According to r2SCAN, the PtSn4–Ga2AsSb(001) interface has a specific interface energy γi of 0.53 J m⁻².
According to r2SCAN, the Pd3Sn–GaN(000-1) interface has a specific interface energy γi of 1.02 J m⁻².
According to r2SCAN, Nb3Pt on H-terminated diamond(110) has a specific interface energy γi of 1.50 J m⁻².
According to r2SCAN, the CuAl–β-Ga2O3(001) interface has a specific interface energy γi of -2.10 J m⁻².
According to r2SCAN, Ru2Si on Si(111) has a specific interface energy γi of 0.33 J m⁻².
According to r2SCAN, the Lu–AlGaAs2(110) interface has a specific interface energy γi of -2.27 J m⁻².
At the r2SCAN level, the Sr–4H-SiC(0001) interface shows a specific interface energy γi of 1.35 J m⁻².
According to r2SCAN, Mg2Cu on β-Ga2O3(-201) has a specific interface energy γi of -5.11 J m⁻².
According to r2SCAN, Pt2Si on BAs(001) has a specific interface energy γi of 0.82 J m⁻².
At the r2SCAN level, AuCu on c-BN(001) shows a specific interface energy γi of 4.83 J m⁻².
At the r2SCAN level, the RuSb–β-Ga2O3(100) interface shows a specific interface energy γi of 1.20 J m⁻².
At the r2SCAN level, the Ta5B6–c-BN(110) interface shows a specific interface energy γi of 4.47 J m⁻².